Computed values

| crystal | space group | case | functional | result |
|---|---|---|---|---|
| LaY2Ru | Cmcm | 99Ru Mössbauer spectrum | DFT-r2SCAN | isomer shift against Ru metal (Ru) 0.16 mm/s; quadrupole coupling (Ru) -0.82 mm/s; field gradient Vzz (Ru) -10.6 ×10²¹ V/m²; field gradient's asymmetry (Ru) 0.27 |
| RuAu3Zn6 | P21/m | 99Ru Mössbauer spectrum | DFT-r2SCAN | isomer shift against Ru metal (Ru) -0.66 mm/s; quadrupole coupling (Ru) -0.16 mm/s; field gradient Vzz (Ru) -2.04 ×10²¹ V/m²; field gradient's asymmetry (Ru) 0.36 |
| MgRuRh6 intermetallic | P4/mmm, No. 123 | 99Ru Mössbauer resonance | DFT-r2SCAN | isomer shift against Ru metal (Ru) -0.08 mm/s; quadrupole coupling (Ru) -0.03 mm/s; field gradient Vzz (Ru) -0.38 ×10²¹ V/m²; field gradient's asymmetry (Ru) 0.00 |
| YRuAl11 intermetallic | C2/m, No. 12 | 99Ru Mössbauer resonance | DFT-r2SCAN | isomer shift against Ru metal (Ru) -0.39 mm/s; quadrupole coupling (Ru) -0.13 mm/s; field gradient Vzz (Ru) -1.71 ×10²¹ V/m²; field gradient's asymmetry (Ru) 0.79 |
| HfRu2Zn intermetallic | P4/mmm, No. 123 | 99Ru Mössbauer resonance | DFT-r2SCAN | isomer shift against Ru metal (Ru) -0.32 mm/s; quadrupole coupling (Ru) -0.02 mm/s; field gradient Vzz (Ru) -0.26 ×10²¹ V/m²; field gradient's asymmetry (Ru) 0.00 |
| YRuAsO | P4/nmm, No. 129 | 99Ru Mössbauer resonance | DFT-r2SCAN | isomer shift against Ru metal (Ru) -0.47 mm/s; quadrupole coupling (Ru) 0.37 mm/s; field gradient Vzz (Ru) 4.80 ×10²¹ V/m²; field gradient's asymmetry (Ru) 0.00 |
| CaRuIrP2 (calcium ruthenium iridium phosphide) | P3_221, No. 154 | 99Ru Mössbauer resonance | DFT-r2SCAN | isomer shift against Ru metal (Ru) -0.40 mm/s; quadrupole coupling (Ru) 0.63 mm/s; field gradient Vzz (Ru) 8.13 ×10²¹ V/m²; field gradient's asymmetry (Ru) 0.18 |
| Ta6W3Ru | P21/m | 99Ru Mössbauer spectrum | DFT-r2SCAN | isomer shift against Ru metal (Ru) 0.01 mm/s; quadrupole coupling (Ru) -0.09 mm/s; field gradient Vzz (Ru) -1.18 ×10²¹ V/m²; field gradient's asymmetry (Ru) 0.59 |
| Y2RuGe (yttrium ruthenium germanide) | Amm2, No. 38 | 99Ru Mössbauer resonance | DFT-r2SCAN | isomer shift against Ru metal (Ru) -0.19 mm/s; quadrupole coupling (Ru) -0.60 mm/s; field gradient Vzz (Ru) -7.71 ×10²¹ V/m²; field gradient's asymmetry (Ru) 0.64 |
| Tm3Ru intermetallic | Pnma, No. 62 | 99Ru Mössbauer resonance | DFT-r2SCAN | isomer shift against Ru metal (Ru) 0.29 mm/s; quadrupole coupling (Ru) 0.41 mm/s; field gradient Vzz (Ru) 5.35 ×10²¹ V/m²; field gradient's asymmetry (Ru) 0.14 |
| ScRuSn2 intermetallic | I4/mmm, No. 139 | 99Ru Mössbauer resonance | DFT-r2SCAN | isomer shift against Ru metal (Ru) -0.50 mm/s; quadrupole coupling (Ru) 0.03 mm/s; field gradient Vzz (Ru) 0.42 ×10²¹ V/m²; field gradient's asymmetry (Ru) 0.00 |
| EuGeRuO6 | P312 | 99Ru Mössbauer spectrum | DFT-r2SCAN | isomer shift against Ru metal (Ru) 0.10 mm/s |